triclinic C13H19N3S2 in P-1; r2SCAN+rVV10; distance to the next valence band: 0.01 eV
orthorhombic Ba5Si2N6 in P2_12_12_1; r2SCAN; distance to the next valence band: 0.00 eV